Simulation summary

r2SCAN run on tetragonal Zr2GeO2 in I4/mmm finished: density = 6.48 g/cm³, energy above competing phases = 196 meV/atom, cohesive energy = 6.59 eV/atom, states at Fermi level = 0.31 per eV per atom
r2SCAN run on monoclinic Li2MoTe3 (lithium molybdenum telluride) in Cm finished: density = 5.68 g/cm³, energy above competing phases = 179 meV/atom, cohesive energy = 3.17 eV/atom, states at Fermi level = 0.22 per eV per atom
r2SCAN+U run on orthorhombic BeAlMoO4 (beryllium aluminum molybdenum oxide) in Pnma finished: density = 4.87 g/cm³, energy above competing phases = -14 meV/atom
r2SCAN+rVV10 run on monoclinic Al2HfSe5 (aluminum hafnium selenide) in C2/m finished: density = 5.18 g/cm³, energy above competing phases = 17 meV/atom, cohesive energy = 4.65 eV/atom
r2SCAN run on rhombohedral GaGe2Sb in R3m finished: density = 5.40 g/cm³, energy above competing phases = 61 meV/atom, cohesive energy = 3.34 eV/atom, states at Fermi level = 0.02 per eV per atom
r2SCAN+rVV10 run on orthorhombic MgZn2Be2Te5 (magnesium zinc beryllium telluride) in P2221 finished: density = 5.06 g/cm³, energy above competing phases = 22 meV/atom, cohesive energy = 3.13 eV/atom
r2SCAN run on orthorhombic SrPb intermetallic in Cmcm finished: density = 6.70 g/cm³, energy above competing phases = -73 meV/atom, cohesive energy = 3.03 eV/atom, states at Fermi level = 0.34 per eV per atom
r2SCAN run on triclinic Li2Ti2VN5 (lithium titanium vanadium nitride) in P-1 finished: density = 3.54 g/cm³, energy above competing phases = 5 meV/atom, cohesive energy = 5.49 eV/atom
r2SCAN+rVV10 run on monoclinic GaSn3As5 (gallium tin arsenide) in Cm finished: density = 6.34 g/cm³, energy above competing phases = 23 meV/atom, cohesive energy = 3.33 eV/atom, states at Fermi level = 0.25 per eV per atom
r2SCAN run on tetragonal NaSbO3 in I41 finished: density = 4.03 g/cm³, energy above competing phases = 196 meV/atom, cohesive energy = 4.02 eV/atom; vs experiment: NaSbO3 (brizziite, R-3): density = 4.95 g/cm³ (calculated from X-ray cell)
r2SCAN run on Ba2Ca3O5 in C2/m finished: density = 4.79 g/cm³, energy above competing phases = 43 meV/atom, cohesive energy = 5.45 eV/atom
r2SCAN run on NbRh4Si2 in P42/mnm finished: density = 9.18 g/cm³, energy above competing phases = 246 meV/atom, cohesive energy = 5.93 eV/atom, states at Fermi level = 0.65 per eV per atom
r2SCAN+rVV10 run on monoclinic GeTeSe4 in P21/c finished: density = 4.58 g/cm³, energy above competing phases = 68 meV/atom, cohesive energy = 2.98 eV/atom
r2SCAN+rVV10 run on triclinic MgSn18S41 (magnesium tin sulfide) in P1 finished: density = 3.76 g/cm³, energy above competing phases = 52 meV/atom, cohesive energy = 3.65 eV/atom
r2SCAN+rVV10 run on rhombohedral ordered CuTe0.2S0.8 in R-3m finished: density = 5.32 g/cm³, energy above competing phases = 17 meV/atom, states at Fermi level = 0.54 per eV per atom
r2SCAN run on tetragonal Ta2VFe4Al intermetallic in P4/mmm finished: density = 10.50 g/cm³, energy above competing phases = 98 meV/atom, cohesive energy = 5.47 eV/atom, states at Fermi level = 0.56 per eV per atom